Computed values

cleavage of the Ge–Ge bond in Ge(GeH3)3-GeH3 (Ge cluster model) by HF in aqueous solution, direct reaction in 1 M etchant without forming an adduct, 3 extra explicit solvent waters by r2SCAN-D4/SMD//B3LYP-D4 (remark: this method missed its lab check; ωB97M-V's barriers for Ge and SiGe are far above those from measured etch rates) -> Gibbs energy of activation at 25 °C taken as the largest increase from the reactants or any preceding minimum 171.6 kJ mol⁻¹, common logarithm of the transition-state theory (TST) rate per bond per second in 1 molar etchant at 25 °C -17.3